Simulation summary

Task: estimate the DFT (r2SCAN) result for Cs2Na2IrO4 [C2/m, monoclinic] (remark: without LO-TO splitting).
Answer: ω_max(Γ) 718 1/cm

Task: estimate the DFT (r2SCAN) result for C15 NbCo2 [Fd-3m] (remark: without LO-TO splitting).
Answer: ω_max(Γ) 366 1/cm

Q: What does r2SCAN+rVV10 give for Ba2GeSb4S10 [P42/mbc, tetragonal] (remark: without LO-TO splitting)?
A: The ω_max(Γ) is 402 1/cm.

Task: estimate the DFT (r2SCAN) result for Ba(PF6)F [P-1, triclinic] (remark: without LO-TO splitting).
Answer: ω_max(Γ) 854 1/cm